| formula | space group | case | method | remark | result |
|---|---|---|---|---|---|
| amorphous SiO2 with 4.1 OH per nm², carrying the product of O-H* + MoOF4 → O-MoOF3* + HF | - | reaction MoOF3* + H2 → MoHF3(OH)*, 1.45 nm² cell | r²SCAN+rVV10 | one patch of a glass that a learned potential made; the slab has a lower form | H-O distance at the transition state (a bond that the reaction forms) 1.23 Å; Mo-H distance at the transition state (a bond that the reaction forms) 1.84 Å; H-H distance at the transition state (a bond that the reaction breaks) 1.04 Å; lower bound on the transition state's imaginary frequency 1623 cm-1 |
| InGaZnO4 in the amorphous phase | - | O atom (bonded to 1 In and 2 Zn; 3.19 Å from the defect) at an O vacancy (charge +2; the missing O was bonded to 2 In and 2 Zn; nearest metals Zn at 2.2 Å, In at 2.4 Å, In at 2.4 Å, Ga at 3.0 Å and Zn at 3.5 Å) | LAK on r²SCAN geometries | such values missed their lab check; a learned potential made the glass; includes a lasting rearrangement of the glass | quadrupole coupling C_Q of ¹⁷O 5.63 MHz |
| monoclinic HfO2 | P21/c | interstitial Ag, charge +1, atom: Hf with 7 O at 2.07 to 2.24 Å and 1 Ag at 2.65 Å, 2.6 Å from the defect | r²SCAN | - | Bader charge of Hf (ground state) 2.59 e; change in the Bader charge of Hf (from the perfect crystal) -0.06 e |
| tetragonal SrTiO3 | I4/mcm | vacancy of Ti, charge -1, spin 1/2, about C1 symmetry, nucleus: O with 1 Ti at 1.76 Å and 4 Sr at 2.58 to 2.71 Å, 3.47 Å from the atom with the most spin | HSE06 | this charge is never the stable one; the state is in doubt; some of the distortion may be the host's own | principal ¹⁷O hyperfine value (smallest in size) -2.76 MHz; principal ¹⁷O hyperfine value (middle in size) -2.80 MHz; principal ¹⁷O hyperfine value (largest in size) -7.64 MHz; core-polarization part of the isotropic ¹⁷O hyperfine coupling 1.13 MHz |